Simulation summary

compound & space group & functional & result \\
\hline
Ta-W-Rh compound Ta5W4Rh & #123 & r2SCAN & L* 79; color coordinate a* 2; b* 5; chroma in the CIE L*a*b* colour space 6 \\
Sb3Te4Y8 & #12 & r²SCAN+rVV10 & per-atom electron population of the occupied Y(4d) states 2.1; yttrium 4d band centre (filled states only, Fermi level at zero) -2.86 eV; per-atom electron population of the occupied Sb(5s) states 1.5; antimony 5s band centre (filled states only, Fermi level at zero) -9.96 eV; per-atom electron population of the occupied Sb(5p) states 3.9; antimony 5p band centre (filled states only, Fermi level at zero) -3.02 eV \\